DFT results

When the reaction Ru(tmm)(CO)3 → Ru(tmm)(CO)2* + CO (Ru(tmm)(CO)3 = tricarbonyl(trimethylenemethane)ruthenium) on β-Si3N4(0001) surface with OH and NH densities of 6.0 and 6.0 nm⁻², respectively (1.50 nm² cell) is calculated with r²SCAN+rVV10 (remark: the slab has a lower form), the dTS(Ru–O) of the bond formed in the reaction is 2.63 Å, the Ru–C separation at the saddle point for the bond that breaks is 2.67 Å and the lower limit of the transition-state imaginary frequency is 106 1/cm.

When Rb dissolved interstitially in low-k organosilicate glass (SiCOH) with two CH3 groups for every three Si (charge +1, mean over cells) is calculated with DD-PBE0 on r²SCAN geometries (remark: not checked against measurements; the glass is a bond-switching model), the barrier for 10 Å migration out of its deepest site is 0.85 eV.

When TiO2:Y,F (α-PbO2 structure, 1 Y_Ti and 1 F_O per cell of 16 f.u.) (lowest arrangement found, stress-free) is calculated with LDA (remark: the same calculation in r2SCAN+rVV10 missed its lab check; the rutile cell can't hold a distortion that may lower it; these methods wrongly put other TiO2 phases below rutile; the α-PbO2-type cell's phonons weren't tested), the ΔE_tot w.r.t. the rutile-type phase is -39.5 meV per formula unit.

When an antiparallel bilayer of SnS2 on HfS2 midway between AbC AcB and AbC BaC stacking (sites lettered from the bottom, anions in capitals, strained to a common lattice) is calculated with optB86b-vdW (remark: not checked against measurements; sensitive to the choice of valence shells), the E_tot − E_tot(AbC AcB stacking) is 19.12 meV per unit cell and the interlayer gap Δz between the interfacial atomic planes is 3.106 Å.

We ran r2SCAN on an O atom (bonded to 2 Ga and 1 Zn; 3.15 Å from the defect) at an O vacancy (charge +2; the missing O was bonded to 2 In and 1 Zn; nearest metals In at 2.2 Å, In at 2.5 Å, Zn at 2.7 Å, Ga at 3.4 Å and Ga at 3.5 Å) in amorphous 1:3:2 indium-gallium-zinc oxide (remark: not checked against measurements; a learned potential made the glass; includes a lasting rearrangement of the glass; without the cell's charged background, about 0.2 eV higher per unit of positive charge; with the core hole its sign may differ) and found that its O 1s binding energy shift in the initial-state approximation, relative to the O mean in the pristine film is 0.31 eV and its initial-state contribution to the O 1s binding energy shift, referenced to the same atom with no defect present is 0.18 eV.

We ran ωB97M-V//r²SCAN+rVV10 on the reaction Ni* + 2 Cl* + 2 Hhfac(g) → Ni(hfac)2(g) + 2 HCl(g) at the added Ni atom (originally bonded to 4 Cl) on NiCl2(10-14) with one added NiCl2 unit (1.44 nm² cell) (remark: r2SCAN+rVV10 missed its lab check on which materials etch; a structure isn't fully relaxed; another spin state is close in energy) and found that its overall reaction energy per removed atom is 0.85 eV.

We ran rev-vdW-DF2 on the dissociation step *Mo(C2H4)F4 → *MoF4 + *C2H4 on the (110) facet of Mo (remark: this method missed its lab check; the saddle has no imaginary mode on a rigid slab) and found that its barrier height from the adsorbed reactant to the transition state is 0.75 eV.

We ran ωB97M-V//r²SCAN+rVV10 with a CCSD(T) cluster correction on the etch step (*CH2)(*O)2SiF + H(g) → (*O)2SiF• + *CH3 (H• breaking the Si-C back bond, from the C side; CH2 in place of one of the site's O neighbours) on α-cristobalite SiO2(101) with 4.9 single silanols per nm² (1.63 nm² cell) (remark: not checked against measurements) and found that its adsorption energy E_ads prior to reaction, with negative values for exothermic adsorption is 0.01 eV.

We ran r²SCAN+rVV10 on a surface O atom (bonded to Zn and Ga, and to Ga of the adsorbate; 0.6 Å below the adsorbate-free surface's top heavy atom) beside the adsorbed product of the step O-GaMe2* + H2O → O-GaMe(OH)* + CH4 (earlier: GaMe3 binds at O-H and loses Me as CH4) on amorphous InGaZnO4 with 6.9 OH per nm² (coverage 0.86 per nm²) (remark: one small patch, and a learned potential made the glass; the surface is metastable, as it has a lower form; the product may have lower forms) and found that its bonded O–Zn distance is 1.88 Å, its bonded O–Ga distance is 1.96 Å and its bond length between surface O and adsorbate Ga is 1.84 Å.

When the gas-phase reaction Ir(iPr-amd)(chd) + NH3 → Ir(NH2)(chd) + HiPr-amd (chd: 1,3-cyclohexadiene, iPr-amd: N,N'-diisopropylacetamidinato) is calculated with ωB97M(2)//PBE0-D3(BJ) (remark: not checked against measurements), the ΔH_rxn at 298 K is 113.0 kJ mol⁻¹.

When a neutral B atom on Si's site in H-covered (000-1) face of 4H-SiC (0.98 nm² cell) is calculated with r²SCAN+rVV10, the d_mean of the B–host bonds, B in the 2nd atomic layer is 1.73 Å, the mean length of the B atom's bonds to the host (in the fourth atomic layer) is 1.76 Å and the mean distance from boron in the sixth atomic layer to its bonded host neighbours is 1.77 Å.

We ran r²SCAN+rVV10 on the reaction Al* + 3 F* + 3 HI(g) → Al vacancy + AlI3(g) + 3 HF(g) at a top Al atom (originally bonded to 3 F and 3 O) on fluorine-passivated α-Al2O3(0001) with 10.2 fluorine atoms per nm² (in a rebuilt form of the surface, 1.37 nm² cell) (remark: this method missed its lab check on which materials etch; the starting site has a lower form; the surface has many rebuilt forms, and lower ones may exist) and found that its overall reaction energy per removed atom is 5.68 eV.

When the transformation of surface-bound Ti(NH3)Cl2 into surface-bound Ti(HCl)(NH2)Cl on the nitrogen/titanium-terminated (100) face of TiN is calculated with harmonic transition-state theory on rev-vdW-DF2 (remark: this method missed its lab check on barriers), the log10 of the forward rate constant in s⁻¹ at 200 °C is -2.7, the log10 of the forward rate constant in s⁻¹ at 300 °C is 0.1, the log10 of the forward rate constant in s⁻¹ at 400 °C is 2.1 and the base-10 logarithm of the reverse reaction rate constant in s⁻¹ at 300 °C is 12.0.

When an ordered monolayer of the thiol C2H6S (R-SH → RS* + ½ H2, R = ethyl) on bare (0001)-oriented ruthenium surface (5.29 molecules per nm², 1 per cell) is calculated with rev-vdW-DF2, the average number of bonds to the surface is 3 per molecule and the avg. bond length, adsorbate S to substrate Ru is 2.34 Å.

We ran HSE06 on the N dopant at the O site of amorphous In-Zn-O with cation ratio In:Zn = 1:5 (at an O site originally bonded to Zn at 2.00 Å, Zn at 2.11 Å, In at 2.15 Å, In at 2.21 Å) (remark: a learned potential made the glass; not checked against measurements, and a related check on crystals missed; a single hole may be bound too weakly; one site in one model) and found that its effective two-electron correlation energy (U_eff) is -0.24 eV.

When gaseous TeCl(SMe) (name: chloro(methanethiolato)tellurium) is calculated with binary-encounter-Bethe (BEB) theory on Hartree-Fock orbitals with an ωB97M-V threshold (remark: not checked against measurements), the total electron impact ionisation cross-section at 10 eV is 0.409 Å², the total electron impact ionisation cross-section at 12 eV is 1.33 Å², the total electron impact ionisation cross-section at 15 eV is 3.31 Å², the total electron impact ionisation cross-section at 20 eV is 6.78 Å², the total electron impact ionisation cross-section at 30 eV is 11.2 Å² and the total electron impact ionisation cross-section at 50 eV is 14.2 Å².